Calculated properties

PBEsol run on Ti2WB2 [P4/mbm] finished: E_f = -0.70 eV atom⁻¹
vdW-DF2 run on Hf₃S₃Se₂Te [No. 8] (remark: doubtful: it includes the strain energy of another functional's geometry) finished: E_f = -1.22 eV atom⁻¹
r²SCAN+rVV10 run on Pb2Ti3O8 [C2/m] finished: E_f = -2.75 eV atom⁻¹
r²SCAN+D3(BJ) run on Sb4As2Te3S [Cm] finished: E_f = -0.09 eV atom⁻¹
HSE06+D3(BJ) run on BiGaSnTe [No. 160], 2D slab, 1-layer (remark: doubtful: it includes the strain energy of another functional's geometry) finished: E_f = 0.03 eV atom⁻¹
optB86b-vdW run on Cr₄Ni [No. 69] (remark: doubtful: it includes the strain energy of another functional's geometry) finished: E_f = 0.04 eV atom⁻¹
HSE06 run on MgHfNi₂Bi₂ [No. 122] (remark: doubtful: it includes the strain energy of another functional's geometry) finished: E_f = -0.45 eV atom⁻¹
rev-vdW-DF2 run on W₇Ag [No. 65] (remark: doubtful: it includes the strain energy of another functional's geometry) finished: E_f = 0.17 eV atom⁻¹
LDA run on Mg3H4Si2O9 [P31m], sheet, 1 layer finished: E_f = -2.52 eV atom⁻¹
rVV10 run on SbAsTe₃ [No. 62] finished: E_f = -0.04 eV atom⁻¹
r²SCAN run on SrCa5Se6 [P-62m] finished: E_f = -2.17 eV atom⁻¹
PBEsol run on MgLa₂Zn [No. 225] finished: E_f = -0.15 eV atom⁻¹